DD-RSH-CAM gives interstitial F in ordered Mg₀.₅Zn₀.₅O (space group Pmc2₁) (ordered alloy) a distance from the F atom to its nearest neighbour, Mg (charge -1) of 1.94 Å.